Task: estimate the r2SCAN+rVV10 result for SiBr4 adsorbed on hydroxylated anatase TiO2(001), with 4.7 terminal OH per nm² (coverage 0.78 per nm², intact) (remark: not checked against measurements; the real surface's reconstruction is left out).
Answer: energy of adsorption, negative when adsorption is favorable -0.65 eV